Within mTASK, Y2InAlN4 (C2/m) is found to have a hole mass (harmonic mean over directions) of 0.699 m_e.

Within DD-r2SCANH, tetragonal SiS2 (+1.2% shear strain between [110] and [001]) is found to have a computed band gap of 4.96 eV.

Within PET-OMat-S (machine-learned potential), In3AlP4 (R-3m) is found to have a volume of 19.9 Å³ per atom.

HfWMn4 (F-43m) (on the lattice of TiWMn4) was studied in HSE06, where its density of states within about 0.2 eV of the Fermi level equals 0.657 states/eV per atom.

D022 VPt3 (+2.4% biaxial strain in the (001) plane) was studied in PBEsol+DMFT, where its computed band gap equals 0.00 eV.

MgHg3S4 (R3m) (-1% uniaxial strain along [1-100]) was studied in HSE06, where its volume equals 25.1 Å³ per atom.

Within PBEsol, Li2TaBiO6 (R3) is found to have a refractive index at 193 nm of 1.682, an extinction coefficient at 193 nm of 1.212 and a long-wavelength refractive index (mean over directions) of 2.482.

Within PBEsol, RuCo4Ni3 (C2/m) is found to have a volume of 10.8 Å³ per atom.

Ru4AgPt3Al8 (I4/mmm) was studied in HSE06, where its computed band gap equals 0.00 eV.

Within PBEsol+DMFT, ScHf2Fe9 (R-3m) is found to have a largest lasting moment of a d shell in the paramagnet of 1.175 μB, a largest instantaneous moment of a d shell of 2.075 μB and a mass enhancement of the quasiparticles of 2.224.

1T-ZrTe2 (+2% uniaxial strain along [11-20]) was studied in HSE06+D3(BJ), where its computed band gap equals 0.00 eV.

Within PET-MAD-S 1.6 (machine-learned potential), La2Pt2Pd4B (I4/mmm) (+2% biaxial strain in the (001) plane) is found to have a volume of 17.8 Å³ per atom.

VNbFe4 (F-43m) (on the lattice of VReFe4) was studied in PBEsol (remark: doubtful), where its bulk modulus equals 298 GPa.

C6H16Al2Cl4N2 (P-1) (+1% uniaxial strain along [010]) was studied in rVV10, where its energy relative to the unstrained cell equals 0.080 meV/atom and its uniaxial stress, positive in tension equals 0.195 GPa.

Within TPSSh, C10H6Se2 (P-1) (at 1 GPa) is found to have a computed band gap of 2.83 eV.

Y6As2SbBi3 (C2/m) was studied in PET-MAD-S 1.6 (machine-learned potential), where its energy of formation equals -1.39 eV per atom.